Computed values

GGA-PBEsol gives CuAl in Pnma (remark: doubtful) a density of states N(E) averaged over approximately E_F ± 0.2 eV of 0.280 states/eV per atom.

LDA gives NiCuTe in F-43m a density of states N(E) averaged over approximately E_F ± 0.2 eV of 0.507 states/eV per atom and an average electron speed at the Fermi level of 6.040 10⁵ m/s.

LDA gives rock-salt GaTe (+1.5% isotropic strain within the (001) plane) a density of states N(E) averaged over approximately E_F ± 0.2 eV of 0.402 states/eV per atom, an average electron speed at the Fermi level of 11.29 10⁵ m/s, an E_strained − E_unstrained of 3.599 meV atom⁻¹ and a mean in-plane normal stress in the tension-positive convention of 1.644 GPa.

HSE predicts that Au7Rh in Fm-3m has a density of states N(E) averaged over approximately E_F ± 0.2 eV of 0.430 states/eV per atom.

HSE predicts that Li5Cu in P4/mmm (in the unit cell of Ag5Cu) has a density of states N(E) averaged over approximately E_F ± 0.2 eV of 0.365 states/eV per atom.

LDA gives NbAu6Ga in P4/mmm a density of states N(E) averaged over approximately E_F ± 0.2 eV of 0.758 states/eV per atom.

r²SCAN gives ZrNiCuSi2 in I-4m2 (ε_[100] = -2.4%, uniaxial) a density of states N(E) averaged over approximately E_F ± 0.2 eV of 0.268 states/eV per atom, an E_strained − E_unstrained of 5.075 meV atom⁻¹ and a σ_uniaxial (tensile > 0) of -4.821 GPa.

GGA-PBEsol gives La3As2Se in Immm (in the unit cell of La3As2S) a density of states N(E) averaged over approximately E_F ± 0.2 eV of 0.300 states/eV per atom.

WC gives NbRuCu in P63/mmc (on the lattice of NbRuIr) a density of states N(E) averaged over approximately E_F ± 0.2 eV of 0.856 states/eV per atom.

r2SCAN+SOC gives Pd4CuIn3 in P4/mmm (on the lattice of Pd4CuAl3) a density of states N(E) averaged over approximately E_F ± 0.2 eV of 0.290 states/eV per atom.

GGA-PBEsol predicts that MgHf4InN2 in P-6m2 (in the unit cell of MgTi4InN2) has a density of states N(E) averaged over approximately E_F ± 0.2 eV of 0.402 states/eV per atom.

vdW-DF-cx gives NbMoSe3Te in P3m1 a density of states N(E) averaged over approximately E_F ± 0.2 eV of 0.654 states/eV per atom and a largest local spin magnetic moment μ_spin of 0.005 μ_B.

LDA gives HfMnCuRh in F-43m a density of states N(E) averaged over approximately E_F ± 0.2 eV of 0.846 states/eV per atom, an average electron speed at the Fermi level of 3.562 10⁵ m/s, a spin polarisation of the electronic states near the Fermi level of -13.52 % and a largest local spin magnetic moment μ_spin of 3.299 μ_B.

r2SCAN+rVV10 gives TaNb2VC4 in P3m1 (in the unit cell of TaNb2SiC4) a density of states N(E) averaged over approximately E_F ± 0.2 eV of 0.373 states/eV per atom.

GGA-PBEsol predicts that Ti4N5 in I4/m has a density of states N(E) averaged over approximately E_F ± 0.2 eV of 0.215 states/eV per atom.

rev-vdW-DF2 predicts that YB in R-3m has a density of states N(E) averaged over approximately E_F ± 0.2 eV of 0.811 states/eV per atom and an average electron speed at the Fermi level of 3.176 10⁵ m/s.